Simulation summary

| formula | case | functional | remark | solute segregation energy from its most stable site in bulk Cu to the most favourable segregation site (negative for exothermic segregation) [eV] |
|---|---|---|---|---|
| Si-doped Σ13 (510)[001] symmetric tilt GB in fcc Cu | boundary loaded with 1.02 solute atoms per nm² | DFT (r2SCAN) | this method missed its lab check | -0.34 |